{"compound": "Ag4Ga", "space_group": "Fdd2", "method": "r2SCAN", "density of electronic states at ε_F [per eV per atom]": 0.25}
{"compound": "strontium chromium molybdenum oxide (Sr2CrMoO6)", "space_group": "C2/m, #12", "method": "r²SCAN+U", "principal component of the electric field gradient at the strontium site [×10²¹ V/m²]": 1.20, "EFG asymmetry parameter η at the Sr site": 0.63, "unsigned quadrupole coupling constant (QCC) of Sr [MHz]": 8.82, "position of the highest-frequency peak in the strontium NQR spectrum [MHz]": 1.42, "principal component of the electric field gradient at the chromium site [×10²¹ V/m²]": 1.25, "EFG asymmetry parameter η at the Cr site": 0.09}
{"compound": "Y-Pd-Al compound YPd4Al3", "space_group": "R-3m, #166", "method": "r2SCAN", "density of electronic states at ε_F [per eV per atom]": 0.32}
{"compound": "VCaP2O7", "space_group": "P-1, #2", "method": "r²SCAN+U", "mean Bader effective charge Q_B of Ca [e]": 1.68, "mean Bader effective charge Q_B of V [e]": 1.59, "mean Bader effective charge Q_B of P [e]": 3.88, "mean Bader effective charge Q_B of O [e]": -1.58}